First-principles data

Formula	Case	Theory	Remark	Reaction energy of ligand uptake [eV]
fluorinated m-ZrO2(-111), F areal density 18.0 × 10¹⁴ cm⁻²	reaction Zr* + F* + Si(CH3)3(OCH3)(g) → Zr(OCH3)* + SiF(CH3)3(g) at a top Zr atom (originally bonded to 6 F; already out on the surface, 6.4 Å from its lattice site), in a rebuilt form of the surface, 1.33 nm² cell	r²SCAN+rVV10	not checked against measurements; includes a rearrangement of the surface; the surface has many rebuilt forms, and lower ones may exist; the surface is metastable, as it has a lower form	-0.53
PbF2 (β polymorph), (111) surface	reaction Pb(NH3)* + NH3(g) → Pb(NH3)2* at a top Pb atom (originally bonded to 7 F), 1.35 nm² cell	HSE06-D3(BJ)//r²SCAN+rVV10	not checked against measurements; a state may be metastable	-0.33
fluorinated anatase TiO2(101) at an F density of 10.3 per nm²	reaction Ti* + NH3(g) → Ti(NH3)* at a top Ti atom (originally bonded to 4 O and 2 F), 1.16 nm² cell	r²SCAN+rVV10	not checked against measurements	-0.77
bare monoclinic ZrO2(-111)	reaction Zr* + CH3SH(g) → Zr(SCH3)* + H* (on O) at a top Zr atom (originally bonded to 6 O), 1.33 nm² cell	RPBE//r²SCAN+rVV10	not checked against measurements	-0.67
CoCl2(10-14) with a single CoCl2 unit added	reaction Co(CO)* + CO(g) → Co(CO)2* at the added Co atom (originally bonded to 4 Cl), 1.49 nm² cell	rev-vdW-DF2//r²SCAN+rVV10	not checked against measurements	-1.24
fivefold site of GaF3(01-12)	reaction Ga(SCH3)* + F* + CH3SH(g) → Ga(SCH3)2* + HF(g) at a top Ga atom (originally bonded to 5 F), 2.01 nm² cell	HSE06-D3(BJ)//r²SCAN+rVV10	not checked against measurements; a state may be metastable	-0.18
SnF4(001) surface	reaction Sn(PEt3)* + PEt3(g) → Sn(PEt3)2* at a top Sn atom (originally bonded to 6 F), 1.65 nm² cell	HSE06-D3(BJ)//r²SCAN+rVV10	not checked against measurements; a state may be metastable	0.24
NiF2(110) surface	reaction Ni* + F* + HCOOH(g) → Ni(HCOO)* + HF(g) at a top Ni atom (originally bonded to 5 F), 1.20 nm² cell	RPBE//r²SCAN+rVV10	not checked against measurements	-0.21
bare bixbyite Sc2O3(111)	reaction Sc* + CH3OH(g) → Sc(OCH3)* + H* (on O) at a top Sc atom (originally bonded to 5 O), 1.67 nm² cell	ωB97M-V//r²SCAN+rVV10	not checked against measurements	-2.04
clean hexagonal La2O3(0001) surface	reaction LaCl3* + PMe3(g) → LaCl3(PMe3)* at a top La atom (originally bonded to 6 O), 1.20 nm² cell	r²SCAN+rVV10	not checked against measurements; a state may be metastable	-0.46
YF3(010) with a single YF3 unit added	reaction Y* + F* + CH4(g) → Y(CH3)* + HF(g) at the added Y atom (originally bonded to 6 F), 1.66 nm² cell	r²SCAN+rVV10	not checked against measurements	2.80
SrF2(111) surface	reaction Sr(CF3COO)* + F* + CF3COOH(g) → Sr(CF3COO)2* + HF(g) at a top Sr atom (originally bonded to 7 F), 1.29 nm² cell	rev-vdW-DF2//r²SCAN+rVV10	not checked against measurements	-0.08